DFT (r2SCAN) gives Ge substituting for Si at the (110) antiphase boundary in silicon carbide (SiC) (F-43m) (after in-plane rigid-body translation from the ideal configuration, in the 0 charge state) a distance between germanium and its closest atom, for Ge on the site nearest the fault plane of 1.943 Å, a nearest-neighbor distance of Ge far from the fault of 1.955 Å and a relaxation volume Ω_rel in the bulk-like region distant from the fault of 3.0 Å3. DFT (r2SCAN) predicts that an additional germanium atom in the amorphous Si3N4 matrix (charge state +2, averaged over the lowest-energy site in each cell) (remark: this method missed its lab check; a learned potential made the glass; the guest binds to a flaw of the glass in some cells) has a distance between Ge and the closest atom of 1.90 Å. DFT (r2SCAN) gives germanium interstitial in hydrogenated SiCN glass, 39 at.% hydrogen (charge state +1, averaged over the lowest-energy site in each cell) (remark: this method missed its lab check; the glass is a bond-switching model) a distance between Ge and the closest atom of 1.79 Å. DFT-PBEsol gives Ge on Mo's site at the 1/2⟨111⟩ edge dislocation in Mo (Im-3m) (Burgers vector 1/2⟨111⟩, line along ⟨112⟩, glide plane (110), one defect per 7.7 Å of line) a distance between Ge and its closest neighboring atom in the bulk of 2.73 Å and a Löwdin atomic charge on Ge (bulk) of -0.47 e. DFT (r2SCAN) gives Ge_Ga at an (a+c)-type threading mixed dislocation in gallium nitride (GaN) (P63mc) (b = 1/3⟨11-23⟩, line direction [0001], slip plane (1-100), lowest-energy core found, one defect every 10.4 Å along the line) a distance between germanium and its closest atom in the bulk, charge +1 of 1.88 Å and a Löwdin charge of Ge in the bulk, charge state +1 of 1.26 e. DFT-PBEsol gives substitutional Ge on the Rh site at the 1/2⟨110⟩ 60° dislocation in rhodium (Rh) (Fm-3m) (b = 1/2⟨110⟩, ξ ∥ ⟨110⟩, (111) glide plane, defect repeated periodically every 8.0 Å along the line) a distance between Ge and its closest neighboring atom in the bulk of 2.66 Å and a Löwdin atomic charge on Ge (bulk) of -0.36 e. DFT (r2SCAN) gives Ge_Si at the extrinsic Frank partial in silicon (Si) (Fd-3m) (Burgers vector 1/3⟨111⟩, line along ⟨110⟩, fault plane (111), core structure: 5/7 ring, with every atom fourfold, one defect per 15.4 Å of line) a distance between germanium and its closest atom in the bulk, charge 0 of 2.39 Å, a Löwdin charge of Ge in the bulk, charge state 0 of -0.08 e and a relaxation volume in the bulk, charge state 0 of 2.2 Å3. DFT (r2SCAN) predicts that an extra Ge atom in amorphous Al2O3 (charge +4, mean over cells' lowest sites) (remark: this method missed its lab check; a learned potential made the glass) has a distance between Ge and the closest atom of 1.75 Å. DFT (r2SCAN) predicts that an additional germanium atom in the amorphous SiO2 matrix (charge state +3, averaged over the lowest-energy site in each cell) (remark: this method missed its lab check; a learned potential made the glass; charge or spin leaves the guest in some cells) has a distance between Ge and the closest atom of 1.80 Å. DFT-PBEsol gives Ge substituting for Ru at the basal ⟨a⟩ edge dislocation in ruthenium (Ru) (P63/mmc) (Burgers vector b = 1/3⟨11-20⟩, dislocation line ∥ ⟨1-100⟩, glide plane (0001), defect spacing along the line 9.3 Å) a distance between Ge and its closest neighboring atom in the bulk of 2.65 Å and a Löwdin atomic charge on Ge (bulk) of -0.40 e.